Relaxed structures from a DFT study of an ordered monolayer of the amine C10H6F17N (R-NH2 → RNH2*, R = 1H,1H,2H,2H-perfluorodecyl) on bare WC(0001), ending in W

They can include metastable forms, forms that only their symmetry keeps from distorting, and reference structures, such as a clean host or a free molecule. Many lattices were held, and may come from another functional. Learned potentials proposed many of the starting structures, and made any amorphous part.

A slab (22 C, 17 F, 6 H, 1 N and 16 W atoms), relaxed in rev-vdW-DF2 with the first 12 atoms held:
62
Lattice="-5.0353 -2.9071 0 2.5176 -4.3607 0 0 0 42" pbc="T T F"
W -2.518 -4.361 1
W 0 -2.907 1
W -2.518 -1.454 1
W 0 0 1
C -0.839 -4.361 2.416
C -3.357 -2.907 2.416
C 1.678 -2.907 2.416
C -0.839 -1.454 2.416
W -2.518 -4.361 3.833
W 0 -2.907 3.833
W -2.518 -1.454 3.833
W 0 0 3.833
C -0.84 -4.36 5.261
C -3.357 -2.906 5.261
C 1.678 -2.906 5.261
C -0.84 -1.453 5.26
W -2.518 -4.36 6.686
W -5.032 -2.906 6.687
W 0 -2.907 6.687
W -2.519 -1.456 6.686
C -3.345 -5.798 8.132
C -0.858 -4.364 8.129
C -3.349 -2.92 8.134
C -0.836 -1.456 8.115
W 0.01 -5.802 9.475
W 0.009 -2.917 9.478
W -0.014 -0.008 9.478
W -2.517 -4.354 9.56
N -2.522 -4.36 11.883
H -2.184 -5.298 12.135
H -3.521 -4.32 12.126
H -2.08 -2.339 12.147
H -0.699 -3.436 12.28
C -1.758 -3.307 12.57
C -1.906 -3.299 14.097
F -1.558 -0.94 14.109
H -2.963 -3.191 14.395
F 0.219 -2.246 14.364
H -1.523 -4.228 14.548
C -1.13 -2.133 14.674
F 2.142 -4.14 16.236
C -1.27 -1.991 16.222
F -2.568 -1.618 16.466
F -4.061 -4.364 16.786
F -1.062 -3.222 16.782
C -0.296 -0.969 16.909
C -0.581 -0.713 18.435
F -2.185 -5.781 18.491
F 0.678 -4.563 18.557
F -3.348 -3.113 18.988
C -2.096 -6.985 19.129
F -0.518 -1.915 19.078
C -2.361 -6.754 20.662
F -1.57 -4.496 20.744
F 1.394 -3.401 20.825
F -2.623 -1.756 21.164
C -1.399 -5.714 21.335
F 0.301 -0.676 21.314
C -1.614 -5.515 22.873
F -2.88 -5.137 23.146
F -0.771 -4.541 23.29
F -3.852 -2.287 23.551

A slab (22 C, 17 F, 6 H, 1 N and 16 W atoms), relaxed in rev-vdW-DF2 with the first 12 atoms held:
62
Lattice="-5.0353 2.9071 0 0 -5.8142 0 0 0 42" pbc="T T F"
W 0 -2.907 1
W -2.518 -1.453 1
W 0 0 1
W -2.518 1.454 1
C -0.839 -4.361 2.416
C -3.357 -2.907 2.416
C -0.839 -1.453 2.416
C -3.357 0 2.416
W 0 -2.907 3.833
W -2.518 -1.453 3.833
W 0 0 3.833
W -2.518 1.454 3.833
C -0.839 -4.361 5.259
C -3.357 -2.907 5.26
C -0.839 -1.454 5.26
C -3.357 0 5.26
W -2.516 -4.361 6.684
W 0 -2.908 6.684
W -2.517 -1.454 6.684
W 0 0 6.684
C -0.838 -4.363 8.118
C -3.348 -2.892 8.128
C -0.857 -1.454 8.13
C -3.348 -0.015 8.13
W -5.031 0.005 9.474
W -2.523 1.452 9.472
W -5.029 2.901 9.474
W -2.516 -1.457 9.563
N -2.467 -1.419 11.888
H -1.324 -3.155 12.068
H -1.742 -0.712 12.074
H -3.366 -1.023 12.19
H -3.04 -3.348 12.439
C -2.174 -2.68 12.594
F -0.464 -4.454 13.98
C -1.849 -2.507 14.082
H -0.986 -1.832 14.217
H -2.7 -2.084 14.643
F -2.572 1.099 14.625
C -1.494 -3.847 14.695
C -1.025 -3.742 16.182
F -4.872 -0.151 16.175
F -5.019 2.837 16.209
C -0.826 -5.094 16.949
F -1.953 -2.996 16.859
F -2.037 0.102 17.043
F -4.011 -1.494 18.285
C -0.221 -4.944 18.396
F -4.355 1.572 18.473
F -1.02 -4.09 19.102
C -0.101 -0.478 19.197
F -1.347 -1.015 19.329
F -3.261 -2.705 20.516
C -4.51 2.575 20.633
F -3.578 0.374 20.729
F -0.256 -5.297 21.364
C -4.385 1.229 21.425
F -0.585 -2.24 21.559
F -2.539 -3.929 22.828
C -3.781 1.357 22.864
F -3.706 0.115 23.396
F -4.564 2.121 23.653

A slab (22 C, 17 F, 6 H, 1 N and 16 W atoms), relaxed in rev-vdW-DF2 with the first 12 atoms held:
62
Lattice="-5.0353 -2.9071 0 2.5176 -4.3607 0 0 0 42" pbc="T T F"
W -2.518 -4.361 1
W 0 -2.907 1
W -2.518 -1.454 1
W 0 0 1
C -0.839 -4.361 2.416
C -3.357 -2.907 2.416
C 1.678 -2.907 2.416
C -0.839 -1.454 2.416
W -2.518 -4.361 3.833
W 0 -2.907 3.833
W -2.518 -1.454 3.833
W 0 0 3.833
C -3.357 -5.813 5.261
C -0.84 -4.361 5.261
C -3.357 -2.906 5.261
C -0.84 -1.453 5.26
W -2.518 -4.36 6.686
W -5.032 -2.906 6.686
W 0.001 -2.908 6.686
W -2.52 -1.455 6.687
C -3.345 -5.798 8.126
C -0.856 -4.363 8.13
C -3.348 -2.92 8.135
C -0.838 -1.456 8.115
W 2.506 -4.365 9.474
W 0.007 -2.913 9.476
W -2.502 -1.445 9.478
W -2.521 -4.363 9.56
N -2.471 -4.395 11.895
H -1.466 -4.381 12.109
H -2.776 -6.44 12.163
H -2.855 -3.481 12.166
H 0.812 -2.534 12.32
C -3.154 -5.495 12.592
C -2.98 -5.496 14.115
F -0.696 -0.6 14.151
H -1.916 -5.566 14.398
F -0.019 -3.739 14.38
H -3.392 -4.581 14.571
C 1.332 -3.784 14.701
C 1.467 -3.901 16.251
F -1.895 -1.77 16.273
F -4.779 -2.777 16.509
F -0.763 -4.479 16.819
F 1.219 -2.669 16.792
C 0.517 -4.941 16.942
C 0.811 -5.188 18.468
F -2.626 -3.026 18.538
F -0.446 -1.333 18.587
F -1.451 -5.688 19.045
F 0.751 -3.982 19.105
C -2.703 -1.82 19.174
C -2.421 -2.049 20.705
F -3.194 -4.309 20.827
F -1.142 -2.502 20.853
F -2.159 -7.058 21.204
F -0.031 -5.216 21.355
C -3.38 -3.082 21.392
C -3.175 -3.246 22.936
F -1.902 -3.586 23.227
F -3.998 -4.231 23.364
F -3.488 -2.107 23.59

A slab (25 C, 17 F, 6 H, 1 N and 20 W atoms), relaxed in rev-vdW-DF2 with the first 15 atoms held:
69
Lattice="-5.0353 -5.8142 0 2.5176 -4.3607 0 0 0 42" pbc="T T F"
W -2.518 -7.268 1
W 0 -5.814 1
W -2.518 -4.361 1
W 0 -2.907 1
W 0 0 1
C -0.839 -7.268 2.416
C -3.357 -5.814 2.416
C -0.839 -4.361 2.416
C 1.678 -2.907 2.416
C -0.839 -1.454 2.416
W -2.518 -7.268 3.833
W 0 -5.814 3.833
W -2.518 -4.361 3.833
W 0 -2.907 3.833
W 0 0 3.833
C -3.355 -8.721 5.261
C -0.84 -7.267 5.26
C -3.356 -5.814 5.261
C -0.839 -4.361 5.259
C -0.838 -1.453 5.26
W -2.518 -7.267 6.686
W -5.033 -5.812 6.686
W -0.002 -5.817 6.681
W -2.52 -4.362 6.685
W 0.004 -2.906 6.682
C -3.348 -8.704 8.137
C -0.859 -7.267 8.131
C -3.35 -5.828 8.135
C -0.842 -4.363 8.115
C -0.835 -1.454 8.115
W 0.016 -5.808 9.476
W -2.515 -4.354 9.475
W 2.506 -4.365 9.479
W -0.015 -2.924 9.479
W -2.509 -7.264 9.564
N -2.561 -7.338 11.901
H -3.302 -8.039 12.032
H -3.278 -4.034 12.134
H -2.962 -6.445 12.212
H -0.25 -5.901 12.264
C -1.39 -7.709 12.738
C -0.583 -6.48 13.148
F -0.908 -3.085 13.123
H -1.728 -8.248 13.636
H -1.2 -5.809 13.771
F 1.731 -4.782 13.788
C -1.87 -2.523 13.942
C 1.302 -5.698 14.718
F -2.197 -3.493 14.875
F 0.992 -2.225 14.885
F -3.982 -5.383 15.546
F 0.322 -5.125 15.484
C -0.009 -1.694 15.66
C -4.444 -6.294 16.456
F -0.419 -2.622 16.564
F -2.234 -7.17 16.676
F 2.111 -4.274 17.192
C -3.257 -6.656 17.428
F -2.274 -4.485 17.382
F -3.685 -7.599 18.311
C -2.699 -5.441 18.254
F -0.468 -6.279 18.479
F -3.714 -4.936 19.017
C -1.51 -5.786 19.214
F -0.496 -3.601 19.228
C -0.951 -4.578 20.04
F -1.914 -6.728 20.113
F 0.079 -5.028 20.792
F -1.895 -4.068 20.858

A slab (25 C, 17 F, 6 H, 1 N and 20 W atoms), relaxed in rev-vdW-DF2 with the first 15 atoms held:
69
Lattice="-5.0353 -5.8142 0 2.5176 -4.3607 0 0 0 42" pbc="T T F"
W -2.518 -7.268 1
W 0 -5.814 1
W -2.518 -4.361 1
W 0 -2.907 1
W 0 0 1
C -0.839 -7.268 2.416
C -3.357 -5.814 2.416
C -0.839 -4.361 2.416
C 1.678 -2.907 2.416
C -0.839 -1.454 2.416
W -2.518 -7.268 3.833
W 0 -5.814 3.833
W -2.518 -4.361 3.833
W 0 -2.907 3.833
W 0 0 3.833
C -0.839 -7.268 5.26
C -3.358 -5.814 5.261
C -0.838 -4.36 5.259
C 1.679 -2.907 5.261
C -0.838 -1.453 5.26
W -2.52 -7.269 6.686
W 0.003 -5.814 6.681
W -2.52 -4.363 6.682
W 2.517 -4.359 6.685
W 0.002 -2.906 6.685
C -0.84 -7.272 8.117
C -3.379 -5.809 8.137
C -0.837 -4.361 8.115
C 1.686 -2.921 8.135
C -0.83 -1.435 8.132
W -2.515 -7.257 9.477
W -0.015 -5.829 9.476
W -2.496 -4.357 9.479
W -0.008 -2.904 9.475
W 2.505 -4.364 9.566
N -2.46 -10.082 11.894
H -4.262 -4.99 12.004
H -4.533 -6.592 12.213
H 0.243 -5.706 12.215
H 0.783 -3.22 12.169
C 1.407 -3.93 12.748
C 0.587 -5.164 13.118
F -1.544 -4.106 13.096
F -1.842 -6.794 13.661
H 1.185 -5.868 13.719
H 1.747 -3.425 13.666
C -0.636 -4.754 13.913
C -1.366 -5.937 14.629
F -3.394 -4.75 14.81
F -0.291 -3.848 14.907
F 0.485 -1.039 15.302
F -0.439 -6.581 15.4
C -2.562 -5.537 15.549
F -2.748 -7.895 16.031
C -3.446 -6.732 16.107
F -2.068 -4.825 16.601
F 1.291 -5.528 17.418
F 0.131 -2.924 17.453
C -3.925 -6.558 17.595
F -4.328 -5.272 17.801
C -0.089 -1.683 17.974
F -2.864 -6.834 18.41
F -2.102 -3.393 19.137
C -0.311 -1.84 19.517
F -0.136 -5.707 19.733
C -1.746 -2.333 19.901
F 0.588 -2.744 19.994
F -0.105 -0.642 20.139
F -1.753 -2.707 21.198

A slab (25 C, 17 F, 6 H, 1 N and 20 W atoms), relaxed in rev-vdW-DF2 with the first 15 atoms held:
69
Lattice="-5.0353 -5.8142 0 2.5176 -4.3607 0 0 0 42" pbc="T T F"
W -2.518 -7.268 1
W 0 -5.814 1
W -2.518 -4.361 1
W 0 -2.907 1
W 0 0 1
C -0.839 -7.268 2.416
C -3.357 -5.814 2.416
C -0.839 -4.361 2.416
C 1.678 -2.907 2.416
C -0.839 -1.454 2.416
W -2.518 -7.268 3.833
W 0 -5.814 3.833
W -2.518 -4.361 3.833
W 0 -2.907 3.833
W 0 0 3.833
C -3.356 -8.721 5.26
C -0.84 -7.268 5.26
C -3.357 -5.814 5.261
C -0.839 -4.361 5.26
C -0.838 -1.454 5.259
W -2.519 -7.267 6.684
W -5.033 -5.813 6.684
W -0.003 -5.817 6.682
W -2.52 -4.362 6.685
W 0.003 -2.907 6.682
C -3.351 -8.702 8.131
C -0.861 -7.265 8.134
C -3.348 -5.828 8.134
C -0.841 -4.363 8.118
C -0.837 -1.455 8.116
W 0.021 -5.81 9.478
W 2.507 -4.357 9.472
W -2.516 -4.35 9.476
W -0.015 -2.92 9.482
W -2.519 -7.277 9.561
N -2.476 -7.127 11.877
H -1.946 -6.248 11.96
H -3.442 -6.91 12.145
H 1.913 -4.017 12.159
H -3.486 -4.155 12.299
C -1.882 -8.134 12.793
F 0.062 -2.53 12.952
C -2.8 -9.316 13.09
F -0.194 -5.159 13.607
H -1.581 -7.657 13.738
H -4.768 -5.675 13.715
C 0.974 -3.102 13.829
C 0.27 -4.287 14.565
F -3.79 -7.949 14.788
F -1.747 -3.091 14.768
F -2.89 -5.229 15.222
F 1.211 -4.909 15.336
C -0.921 -3.893 15.492
F -1.085 -6.247 15.976
C -1.798 -5.093 16.039
F -0.419 -3.197 16.555
F -4.614 -5.422 17.308
F -3.201 -7.132 17.417
C -2.297 -4.918 17.52
F -2.735 -3.641 17.702
C -3.472 -5.886 17.9
F -1.24 -5.155 18.352
F -0.394 -1.846 19.092
C -3.723 -6.005 19.442
F 1.458 -4.164 19.57
C -0.11 -0.734 19.81
F -2.799 -6.855 19.969
F -3.583 -4.781 20.029
F -0.133 -1.044 21.123

A slab (28 C, 17 F, 6 H, 1 N and 24 W atoms), relaxed in rev-vdW-DF2 with the first 18 atoms held:
76
Lattice="-7.5529 -4.3607 0 2.5176 -4.3607 0 0 0 42" pbc="T T F"
W -5.035 -5.814 1
W -2.518 -4.361 1
W -5.035 -2.907 1
W 0 -2.907 1
W -2.518 -1.454 1
W 0 0 1
C -3.357 -5.814 2.416
C -5.875 -4.361 2.416
C -0.839 -4.361 2.416
C -3.357 -2.907 2.416
C 1.678 -2.907 2.416
C -0.839 -1.454 2.416
W -5.035 -5.814 3.833
W -2.518 -4.361 3.833
W -5.035 -2.907 3.833
W 0 -2.907 3.833
W -2.518 -1.454 3.833
W 0 0 3.833
C -3.356 -5.815 5.259
C -5.874 -4.362 5.259
C -0.839 -4.361 5.262
C -3.356 -2.907 5.261
C 1.678 -2.909 5.26
C -0.84 -1.455 5.261
W -5.035 -5.816 6.679
W 0 -5.814 6.686
W -2.515 -4.36 6.685
W -5.034 -2.906 6.682
W -0.002 -2.909 6.688
W -0.003 -0.002 6.684
C -3.358 -5.815 8.117
C -5.872 -4.361 8.117
C -0.829 -4.375 8.139
C -3.351 -2.89 8.129
C 1.678 -2.91 8.121
C -0.858 -1.453 8.136
W -2.528 -7.272 9.48
W -5.037 -5.813 9.48
W -7.538 -4.358 9.481
W -2.531 -4.359 9.469
W 0.01 -2.898 9.481
W -2.518 -1.469 9.566
N 0.028 -5.683 11.899
H 0.681 -4.889 11.973
H -0.9 -5.311 12.123
H -3.234 -4.045 12.11
F -2.504 -6.623 12.65
H -1.118 -2.761 12.552
C -2.084 -2.351 12.897
F -5.173 -5.271 12.979
C -3.06 -3.516 13.07
F -4.191 -8.124 13.531
C -4.415 -3.093 13.587
C -5.467 -4.247 13.839
H -2.63 -4.238 13.786
H -1.922 -1.867 13.872
F 0.912 -2.48 14.482
F -1.774 -6.689 14.737
C -5.545 -4.859 15.283
F -0.346 -0.818 15.263
C 0.816 -1.518 15.448
F -4.356 -5.487 15.539
F -0.377 -4.202 16.003
F -5.729 -3.874 16.205
F -1.685 -2.535 16.651
C 0.695 -2.229 16.845
C -0.536 -3.216 16.939
F -5.719 -7.296 17.085
F -1.863 -5.865 17.512
F 0.556 -1.272 17.806
F -3.115 -4.208 18.234
C -0.728 -3.9 18.335
C -1.954 -4.874 18.424
F 0.39 -4.621 18.636
F -0.91 -2.941 19.287
F -1.966 -5.423 19.659

A slab (28 C, 17 F, 6 H, 1 N and 24 W atoms), relaxed in rev-vdW-DF2 with the first 18 atoms held:
76
Lattice="-5.0353 5.8142 0 -5.0353 -2.9071 0 0 0 42" pbc="T T F"
W -2.518 -1.453 1
W -5.035 0 1
W 0 0 1
W -7.553 1.454 1
W -2.518 1.454 1
W -5.035 2.907 1
C -5.875 -1.453 2.416
C -3.357 0 2.416
C -5.875 1.454 2.416
C -8.392 2.907 2.416
C -3.357 2.907 2.416
C -5.875 4.361 2.416
W -2.518 -1.453 3.833
W -5.035 0 3.833
W 0 0 3.833
W -7.553 1.454 3.833
W -2.518 1.454 3.833
W -5.035 2.907 3.833
C -5.873 -1.452 5.262
C -3.357 0.001 5.262
C -5.874 1.453 5.262
C -8.391 2.908 5.26
C -3.356 2.907 5.261
C -5.874 4.361 5.26
W -5.034 -2.905 6.686
W -2.521 -1.452 6.685
W -5.035 0.001 6.69
W -7.551 1.453 6.686
W -2.517 1.454 6.689
W -5.035 2.905 6.686
C -5.862 -1.438 8.137
C -3.375 -0.004 8.135
C -5.867 1.437 8.138
C -8.391 2.91 8.12
C -3.355 2.907 8.121
C -5.877 4.359 8.115
W -2.514 1.445 9.477
W -7.566 1.465 9.481
W -5.036 2.914 9.482
W -7.539 4.359 9.484
W -5.047 5.799 9.481
W -5.034 0.007 9.574
N -5.111 -0.16 11.901
H -5.396 -1.146 11.969
H -3.695 2.119 12.129
H -5.922 0.395 12.2
H -3.069 -0.367 12.327
C -3.958 0.066 12.817
C -3.688 1.546 13.08
F -4.104 4.351 13.277
H -2.688 1.652 13.532
F -5.966 2.159 13.51
H -4.116 -0.466 13.77
C -4.677 2.167 14.041
F -6.382 4.901 14.307
C -4.355 3.643 14.422
F -4.722 1.436 15.213
F -3.211 3.643 15.177
C -5.493 4.382 15.216
F -9.102 3.383 15.42
F -6.351 -1.289 15.589
F -6.149 3.493 16.012
C -4.982 5.554 16.122
C -1.104 0.702 16.586
F -2.245 -0.021 16.763
F -4.374 5.023 17.22
F -6.418 0.811 17.381
C -5.834 -1.437 17.917
F -4.552 -0.97 17.864
F -3.039 2.32 17.878
C -6.792 -0.224 18.181
F -0.911 0.591 18.956
C -6.785 0.295 19.656
F -7.459 1.466 19.705
F -5.516 0.504 20.076
F -2.353 2.326 20.484

A slab (28 C, 17 F, 6 H, 1 N and 24 W atoms), relaxed in rev-vdW-DF2 with the first 18 atoms held:
76
Lattice="-5.0353 5.8142 0 -5.0353 -2.9071 0 0 0 42" pbc="T T F"
W -2.518 -1.453 1
W -5.035 0 1
W 0 0 1
W -7.553 1.454 1
W -2.518 1.454 1
W -5.035 2.907 1
C -5.875 -1.453 2.416
C -3.357 0 2.416
C -5.875 1.454 2.416
C -8.392 2.907 2.416
C -3.357 2.907 2.416
C -5.875 4.361 2.416
W -2.518 -1.453 3.833
W -5.035 0 3.833
W 0 0 3.833
W -7.553 1.454 3.833
W -2.518 1.454 3.833
W -5.035 2.907 3.833
C -5.874 -1.453 5.26
C -3.356 0.001 5.26
C -5.874 1.455 5.262
C -8.391 2.907 5.261
C -3.357 2.908 5.262
C -5.873 4.361 5.262
W -5.035 0.002 6.686
W -7.552 1.454 6.689
W -2.521 1.455 6.685
W -5.035 2.908 6.69
W -7.551 4.36 6.686
W -5.035 5.812 6.687
C -5.877 -1.456 8.116
C -3.357 0.003 8.12
C -5.862 1.469 8.137
C -8.39 2.908 8.121
C -3.375 2.903 8.135
C -5.867 4.345 8.138
W -5.036 -2.9 9.484
W -2.532 -1.444 9.48
W -5.047 -0.014 9.481
W -7.55 1.446 9.477
W -2.504 1.451 9.484
W -5.034 2.915 9.576
N -5.108 2.773 11.906
H -5.412 1.793 11.977
H -8.686 2.117 12.121
H -5.907 3.346 12.203
H -3.071 2.526 12.33
C -3.949 2.98 12.82
C -8.681 1.548 13.074
F -4.008 -1.45 13.256
H -7.675 1.635 13.517
F -5.908 5.106 13.524
H -4.117 2.458 13.776
C -4.613 5.1 14.04
F -6.272 -0.853 14.278
C -4.268 -2.146 14.407
C -5.399 -1.387 15.194
F -8.159 3.657 15.161
F -4.655 4.382 15.221
F -3.95 0.501 15.411
F -6.209 1.687 15.579
F -1.041 0.643 15.985
C -4.879 -0.224 16.105
C -6.029 0.753 16.565
F -7.185 0.049 16.715
F -4.283 -0.767 17.204
F -6.301 3.759 17.408
C -5.728 1.498 17.909
F -4.443 1.958 17.869
F -7.965 2.361 17.876
C -6.681 2.711 18.189
F -5.851 0.604 18.933
C -6.675 3.205 19.673
F -7.348 4.375 19.744
F -5.405 3.405 20.095
F -7.278 2.314 20.486
